Computed values

Task: estimate the DFT (LDA) result for CaF2-type NiSi2.
Answer: DOS near EF (about ±0.2 eV) 0.295 states/eV per atom and mean Fermi speed 6.775 10⁵ m/s